First-principles data

| crystal | case | functional | remark | result |
|---|---|---|---|---|
| reaction MoCp2Cl2* → MoCpCl2* + (Cp)* on Mo(110) precovered with 11.4 H per nm² | 1.75 nm² cell | harmonic transition-state theory on optB88-vdW//rev-vdW-DF2 | the same calculation in rev-vdW-DF2 missed its lab check on clean surfaces' barriers; an adsorbed state may be short-lived; DFT didn't follow the whole path; may be too fast, as any rise to the separated fragments isn't counted | log10 of the forward rate coefficient in s⁻¹ at 200 °C -1.3; log10 of the forward rate coefficient in s⁻¹ at 300 °C 1.1; log10 of the forward rate coefficient in s⁻¹ at 400 °C 2.8 |
| the reaction Ir(CH2CHCH2)(CO)3* → Ir(CH2CCH2)(CO)3* + H* on Ir(211) precovered with 7.7 NH per nm² | 1.82 nm² cell | harmonic transition-state theory on r2SCAN+rVV10//rev-vdW-DF2 | the same calculation in rev-vdW-DF2 missed its lab check on clean surfaces' barriers; an adsorbed state may be short-lived; it may split as it lands; the barrier may be far too high, as the path may not begin at the reactant's lowest pose; may be too fast, as any rise to the separated fragments isn't counted | log10 of the forward rate coefficient in s⁻¹ at 200 °C 8.5; log10 of the forward rate coefficient in s⁻¹ at 300 °C 9.3; log10 of the forward rate coefficient in s⁻¹ at 400 °C 9.9 |
| reaction Rh(acac)3* → Rh(CH3C(O)CHC(CH2)O)(acac)2* + H* on Rh(211) predosed with 1.1 acac per nm² | 1.78 nm² cell, acac: acetylacetonate | harmonic transition-state theory on r2SCAN+rVV10//rev-vdW-DF2 | the same calculation in rev-vdW-DF2 missed its lab check on clean surfaces' barriers; the barrier may be too high, as the path starts above the reactants' lowest state; the slab's lower magnetic state isn't used; may be too fast, as any rise to the separated fragments isn't counted | log10 of the forward rate coefficient in s⁻¹ at 200 °C 8.4; log10 of the forward rate coefficient in s⁻¹ at 300 °C 8.9; log10 of the forward rate coefficient in s⁻¹ at 400 °C 9.3 |
| reaction Ru(cymene)(chd)* → Ru(cymene)* + chd* on Ru(10-11) | chd: 1,3-cyclohexadiene, cymene: p-cymene | harmonic transition-state theory on rev-vdW-DF2 | this method missed its lab check on barriers; the path may rise further; only an estimate, as no saddle converged | log10 of the forward rate coefficient in s⁻¹ at 200 °C 0.3; log10 of the forward rate coefficient in s⁻¹ at 300 °C 2.5; log10 of the forward rate coefficient in s⁻¹ at 400 °C 4.1; base-10 logarithm of the per-site reverse rate constant in s⁻¹ at 300 °C and unit coverages -26.3; log10 of the probability of reaction per surface impingement from the gas at 300 °C 0.0 |